## tetragonal FeLaGe (space group P4/nmm, tetragonal)
r2SCAN meta-GGA results
formation energy per atom: -0.48 eV/atom

## hexagonal Sn2Ni3Ba (space group P63/mmc, hexagonal)
r2SCAN meta-GGA results
formation energy per atom: -0.29 eV/atom

## CaAl12 (space group I4/mmm)
r2SCAN meta-GGA results
formation energy per atom: -0.04 eV/atom

## monoclinic ThBaK2Te4 (space group P2/m, monoclinic)
r²SCAN+rVV10 results
formation energy per atom: -1.61 eV/atom

## cubic Co7Fe (space group Im-3m, cubic)
r2SCAN meta-GGA results
formation energy per atom: -0.05 eV/atom

## monoclinic Ga2PbI2Br2 (space group C2/m, monoclinic)
r²SCAN+rVV10 results
formation energy per atom: -0.58 eV/atom

## tetragonal BiCe2SbSe2 (space group P-4m2, tetragonal)
r²SCAN+rVV10 results
formation energy per atom: -1.60 eV/atom

## orthorhombic Al2ZnY2 (space group Immm, orthorhombic)
r2SCAN meta-GGA results
formation energy per atom: -0.42 eV/atom

## rhombohedral Mo6BaTe8 (space group R-3, rhombohedral)
r²SCAN+rVV10 results
formation energy per atom: -0.51 eV/atom

## Sr3SnBr4F4 (space group P4mm)
r2SCAN meta-GGA results
formation energy per atom: -2.94 eV/atom

## rhombohedral InBa2KI6 (space group R3, rhombohedral)
r²SCAN+rVV10 results
formation energy per atom: -1.61 eV/atom

## tetragonal GaZnSr4 (space group P4/mmm, tetragonal)
r²SCAN+rVV10 results
formation energy per atom: -0.22 eV/atom

## monoclinic Y5SiTe5 (space group C2/m, monoclinic)
r²SCAN+rVV10 results
formation energy per atom: -1.56 eV/atom

## hexagonal Ga6ScY (space group P-6m2, hexagonal)
r2SCAN meta-GGA results
formation energy per atom: -0.51 eV/atom

## tetragonal In2TiMg (space group P4/mmm, tetragonal)
r2SCAN meta-GGA results
formation energy per atom: -0.15 eV/atom

## Sc2Pt4InSi (space group Amm2)
r2SCAN meta-GGA results
formation energy per atom: -1.03 eV/atom

## Mg2ZrIn (space group P4/mmm)
r2SCAN meta-GGA results
formation energy per atom: -0.26 eV/atom

## orthorhombic Au6Sr2SiAs (space group Pmmn, orthorhombic)
r2SCAN meta-GGA results
formation energy per atom: -0.55 eV/atom

## tetragonal InCu5Ca (space group I-4m2, tetragonal)
r2SCAN meta-GGA results
formation energy per atom: -0.08 eV/atom

## rhombohedral BiK6F12 (space group R-3, rhombohedral)
r2SCAN meta-GGA results
formation energy per atom: -2.50 eV/atom

## TlCu(SO4)2 (space group P-3)
r²SCAN+U results
formation energy per atom: -1.29 eV/atom

## triclinic C24H22O4 (space group P-1, triclinic)
r²SCAN+rVV10 results
formation energy per atom: -0.16 eV/atom

## Rb2ZnSnCl6 (space group P1)
r²SCAN+rVV10 results
formation energy per atom: -1.73 eV/atom

## triclinic NH4Ge3O8B (space group P-1, triclinic)
r2SCAN meta-GGA results
formation energy per atom: -1.52 eV/atom

## orthorhombic In3Ni (space group Pnma, orthorhombic)
r2SCAN meta-GGA results
formation energy per atom: -0.10 eV/atom

## rhombohedral ZrInS2 (space group R-3m, rhombohedral)
r²SCAN+rVV10 results
formation energy per atom: -1.32 eV/atom

## triclinic Mn8TaHf3 (space group P1, triclinic)
r2SCAN meta-GGA results
formation energy per atom: -0.14 eV/atom

## monoclinic Y5AsTe5 (space group C2/m, monoclinic)
r²SCAN+rVV10 results
formation energy per atom: -1.70 eV/atom

## rhombohedral silver chromium disulfide (AgCrS2) (space group R-3m, rhombohedral)
r2SCAN meta-GGA results
formation energy per atom: -0.74 eV/atom

## BaMnAlF7 (space group C2/c)
r²SCAN+U results
formation energy per atom: -3.75 eV/atom

## C10H20N2NiS4 (space group P21/c)
r²SCAN+rVV10 results
formation energy per atom: -0.15 eV/atom

## Ce4UO8S2 (space group R-3m)
r²SCAN+rVV10 results
formation energy per atom: -3.40 eV/atom